Simulation summary

Task: estimate the transition-state theory on rev-vdW-DF2//r2SCAN+rVV10 result for the reaction O-H* + RuO4 → O-RuO3(OH)* at a full inhibitor layer of 2,2,6,6-tetramethyl-3,5-heptanedione (enol) (bound by Hthd + OH* → C11H19O2* + H2O; 1.4 per nm²), less one molecule per cell, on a-SiO2 (4.1 OH/nm²) (lateral cell area 1.45 nm², under 10 Pa of gas) (remark: not checked against measurements; one patch of a glass that a learned potential made; the slab has a lower form; with estimated vibrations).
Answer: log10 of the rate constant of the reaction from the adsorbed state in s⁻¹ (250 °C) 1.9

Task: estimate the transition-state theory on optB88-vdW//r2SCAN+rVV10 result for the reaction [C6H5N]H* + Ru(dmpd)2 → [C6H5N]Ru(dmpd)* + Hdmpd (Ru(dmpd)2 = bis(2,4-dimethylpentadienyl)ruthenium) at a full inhibitor layer of aniline (bound by aniline → C6H6N* + ½ H2; 1.9 per nm²) on clean Ru(0001) (lateral cell area 1.57 nm², under 10 Pa of gas) (remark: not checked against measurements; a spectator ligand has slipped on or left its metal; with estimated vibrations).
Answer: log10 of the rate constant of the reaction from the adsorbed state in s⁻¹ (250 °C) -6.9

Q: What does transition-state theory on ωB97M-V//r2SCAN+rVV10 give for the reaction Ru(tmm)(CO)3 → Ru(tmm)(CO)2* + CO (Ru(tmm)(CO)3 = tricarbonyl(trimethylenemethane)ruthenium) at a full inhibitor layer of acetylacetone (enol) (bound by Hacac + OH* → C5H7O2* + H2O; 3.3 per nm²) on a-HfO2 (6.7 OH/nm²) (lateral cell area 1.19 nm², under 10 Pa of gas) (remark: not checked against measurements; from a constrained structure, not a true saddle; one patch of a glass that a learned potential made; with estimated vibrations)?
A: The log10 of the rate constant of the reaction from the adsorbed state in s⁻¹ (250 °C) is -27.4.

Task: estimate the transition-state theory on optB88-vdW//r2SCAN+rVV10 result for the reaction N-H* + HfCpCl3 → N-HfCl3* + CpH (HfCpCl3 = trichloro(cyclopentadienyl)hafnium) on amorphous Si3N4 surface with 4.3 NH2 nm⁻² and 4.3 NH nm⁻² (lateral cell area 1.16 nm², under 10 Pa of gas) (remark: r2SCAN+rVV10 missed its lab check on sticking probabilities; its edge-sharing tetrahedra may be unusually reactive; one patch of a glass that a learned potential made; the slab has a lower form; with estimated vibrations).
Answer: log10 of the rate constant of the reaction from the adsorbed state in s⁻¹ (250 °C) -2.2

Q: What does transition-state theory on HSE06-D3(BJ)//r2SCAN+rVV10 give for the reaction Mo(cht)(CO)3 → Mo(cht)(CO)2* + CO (Mo(cht)(CO)3 = tricarbonyl(cycloheptatriene)molybdenum) at a full inhibitor layer of bis(dimethylamino)dimethylsilane (bound by SiMe2(NMe2)2 + H* → SiC4H12N* + C2H7N; 1.8 per nm²) on a-Al2O3 (7.2 OH/nm²) (lateral cell area 1.11 nm², under 10 Pa of gas) (remark: not checked against measurements; from a constrained structure, not a true saddle; one patch of a glass that a learned potential made; the constraint may raise the top; the slab has a lower form; with estimated vibrations)?
A: The log10 of the rate constant of the reaction from the adsorbed state in s⁻¹ (250 °C) is -11.8.

Q: What does transition-state theory on optB88-vdW//r2SCAN+rVV10 give for the reaction Ru(tmm)(CO)3 → C7H5O3Ru* + H* (by C-H scission; Ru(tmm)(CO)3 = tricarbonyl(trimethylenemethane)ruthenium) at a full inhibitor layer of butanethiol (bound by BuSH → C4H9* + S* + ½ H2; 2.7 per nm²), less one molecule per cell, on clean W(110) (lateral cell area 1.48 nm², under 10 Pa of gas) (remark: not checked against measurements; a lower path may exist; from a constrained structure, not a true saddle; other bonds change too; the inhibitors move aside, over an unknown barrier; the top may be a constrained point on the way into the layer; with estimated vibrations)?
A: The log10 of the rate constant of the reaction from the adsorbed state in s⁻¹ (250 °C) is -9.1.

Task: estimate the transition-state theory on optB88-vdW//r2SCAN+rVV10 result for the reaction SiMe2(C2H4CF3)(NMe2) → SiMe2(C2H4CF3)* + NMe2* (SiMe2(C2H4CF3)(NMe2) = (dimethylamino)dimethyl(3,3,3-trifluoropropyl)silane) on bare Cu(111) (0.88 nm² cell, gas at 10 Pa) (remark: r2SCAN+rVV10 missed its lab check on sticking probabilities; crowded by its periodic images; with estimated vibrations).
Answer: log10 of the rate constant of the reaction from the adsorbed state in s⁻¹ (250 °C) -4.1

Task: estimate the transition-state theory on optB88-vdW//r2SCAN+rVV10 result for the reaction O-H* + MoCl5 → O-MoCl4* + HCl at a full inhibitor layer of aniline (bound by aniline + OH* → C6H6N* + H2O; 3.9 per nm²), less one molecule per cell, on a-Ta2O5 (4.7 OH/nm²) (lateral cell area 1.27 nm², under 10 Pa of gas) (remark: not checked against measurements; one patch of a glass that a learned potential made; the adsorbed precursor is ionized, so this holds only at about one per cell; the slab has a lower form; with estimated vibrations).
Answer: log10 of the rate constant of the reaction from the adsorbed state in s⁻¹ (400 °C) 6.7